DFT results

Task: estimate the DFT-r2SCAN result for Ni3Sn-type Sc$_{3}$In.
Answer: EFG V$_{zz}$ (Sc) -0.79 ×10²¹ V/m², EFG asymmetry (Sc) 0.65, abs(C$_{Q}$) for Sc 4.20 MHz, Sc NQR frequency ν$_{NQR}$ (highest line) 0.861 MHz, EFG V$_{zz}$ (In) 0.68 ×10²¹ V/m² and EFG asymmetry (In) 0.00